Q: What does r2SCAN+U give for Mo₃O₈ (space group P2/c)?
A: The magnetization M is 0.0 μB per atom.

Q: What does r²SCAN give for Hf7Si (space group Pca21)?
A: The magnetization M is 0.0 μB per atom.

Task: estimate the r2SCAN+U result for La₃ScO₆ (space group Cmc2₁) (no spin).
Answer: V/N 16 Å3/atom

Task: estimate the r2SCAN+rVV10 result for Sn₂(PO₄)F (space group P2₁/c) (no spin).
Answer: calculated E_g 2.6 eV